Simulation summary

Q: What does r²SCAN give for the (33-64)[1-100] symmetric tilt grain boundary in hcp Ru (remark: a lower structure may exist; may depend on the cell's size)?
A: The d_min(Ru-Ru) is 2.41 Å.

Q: What does RPBE ΔSCF on r²SCAN+rVV10 geometries give for a Si atom (bonded to 2 N and 2 C) of intact adsorbed SiMe2(NMe2)2 on clean C54-TiSi2(001) slab (adsorbed at a surface density of 0.64 × 10¹⁴ per cm²) (remark: its lab check passed, but had no case like this; the thin slab distorts; the surface is metastable, as it has a lower form; the hole is probably overscreened in this small cell)?
A: The Si 2p3/2 core-level binding energy relative to EF (calibrated against one experimental peak) is 102.10 eV and the Si 2p3/2 binding energy shift relative to the substrate peak is 3.02 eV.

Task: estimate the r²SCAN result for C on O's site in monoclinic HfO2 (P21/c) (on the 4e site with 3 Hf + 1 O neighbours at a mean 2.19 Å) (remark: this charge state isn't settled).
Answer: C–O nearest-neighbour bond length for charge +4 1.31 Å, C dopant offset from the lattice site at q = +4 1.15 Å, C–O nearest-neighbour bond length for charge +3 1.39 Å, C dopant offset from the lattice site at q = +3 1.02 Å, C–Hf nearest-neighbour bond length for charge -2 2.00 Å and C dopant offset from the lattice site at q = -2 0.22 Å

Task: estimate the a collision-limit estimate on CCSD(T)//PBE0-D3(BJ) result for the gas-phase reaction BF2Cl → BF2 + Cl (remark: not checked against measurements).
Answer: log10 of the upper limit to the high-pressure-limit rate constant (s⁻¹) at 200 °C -38.7, log10 of the upper limit to the high-pressure-limit rate constant (s⁻¹) at 300 °C -29.0 and log10 of the upper limit to the high-pressure-limit rate constant (s⁻¹) at 400 °C -22.2

Task: estimate the r²SCAN-D4//ωB97X-D3(BJ) result for the gas-phase proton-transfer reaction SiHCl3 + HCOOH → SiCl3OCHO + H2.
Answer: H(products) − H(reactants) at 298 K -77.2 kJ/mol

Q: What does rev-vdW-DF2//r²SCAN+rVV10 give for the reaction In* + CH3OH(g) → In(OCH3)* + H* (on O) at a top In atom (originally bonded to 5 O) on In2O3 (bixbyite), (111) surface, no adsorbates (simulation cell with a 1.78 nm² cross-section parallel to the surface) (remark: not checked against measurements; a state may be metastable)?
A: The reaction energy of the ligand uptake step is -0.51 eV.

Q: What does RPBE give for diffusion of the Ti_Co-V_Co complex in hcp cobalt (path: the lowest for long-range travel)?
A: The E_mig is 0.97 eV.

Q: What does HSE06 give for a nearest-neighbor Si_C–H_i pair in 4H-silicon carbide (#186) (4H polytype, charge 0, spin 1/2, on the hexagonal site of C, about Cs symmetry, nucleus: Si with 4 C at 1.87 to 1.89 Å, 6.48 Å from the atom with the most spin) (remark: this charge is never the stable one)?
A: The spin density integrated over the atom's Voronoi cell is 0.012 electrons, the net s-electron spin within the atom's projector augmented-wave sphere is 0.002 electrons, the integrated p spin density inside the atomic PAW sphere is 0.004 electrons and the d-orbital spin population in the atom's PAW sphere is 0.002 electrons.

Task: estimate the HSE06 on r²SCAN geometries result for the 36 In atoms in amorphous In-Ga-Zn oxide (In:Ga:Zn = 2:1:1) (defect-free, quenched sample 4) (remark: such values missed their lab check, which had only other elements; a learned potential made the glass).
Answer: all-site mean magnitude of C_Q (e²qQ/h) for ¹¹⁵In 220 MHz, mean indium-115 quadrupolar coupling magnitude C_Q for the 16 atoms with 5 oxygen nearest neighbours 256 MHz and mean indium-115 quadrupolar coupling magnitude C_Q for the 20 atoms with 6 oxygen nearest neighbours 192 MHz

Task: estimate the HSE06-D3(BJ)//r²SCAN+rVV10 with a ωB97M-V cluster correction result for the etch step (*Si)(*SiF)2SiF + HF(g) → (*SiF)2SiF2 + *SiH (HF breaking the Si-Si back bond) on F/Si(110) at a coverage of one F on every top-layer Si atom (computational cell spanning 1.25 nm² in the surface plane) (remark: r2SCAN+rVV10 missed its lab check on barriers).
Answer: reaction barrier measured from the adsorbed initial state 1.67 eV, saddle-point energy relative to the separated-reactant asymptote 1.50 eV, Ea (reverse) 2.31 eV and overall activation energy (maximum energy increase from any state to any subsequent state) 1.67 eV

Task: estimate the transition-state theory on RPBE//r²SCAN+rVV10 result for the reaction O-H* + O-ZnEt* → (O)2Zn* + C2H6 (later ligand exchange; following O-H* + ZnEt2 → O-ZnEt* + C2H6; the grafted Zn is bonded to one O and one OH of the surface) on hydroxylated wurtzite ZnO(0001) (5.6 bridging OH nm⁻²) (cell cross-section 1.08 nm² parallel to the surface) (remark: r2SCAN+rVV10 missed its lab check on barriers; may be largely strain; the polar slab has an unscreened field).
Answer: lg(k/s⁻¹) at 100 °C -5.5, lg(k/s⁻¹) at 200 °C -1.8, lg(k/s⁻¹) at 300 °C 0.6 and lg(k/s⁻¹) at 400 °C 2.3

Task: estimate the B2GP-PLYP-D3(BJ)//ωB97X-D3(BJ) result for the gas-phase dissociative ionization e⁻ + AsH2(NEt2) → AsH2⁺ + NEt2 + 2 e⁻ (remark: not checked against measurements).
Answer: Eth (thermochemical, 0 K) 11.57 eV